Computed values

Q: What does PBEsol give for Ta segregated at the Σ7 (21-30)[0001] symmetric tilt grain boundary in hcp Ru (one segregated atom for every 0.61 nm² of boundary) (remark: the same calculation in r2SCAN missed its lab check)?
A: The segregation energy at the most stable site, relative to a substitutional site in bulk Ru (negative = favorable segregation) is -1.14 eV.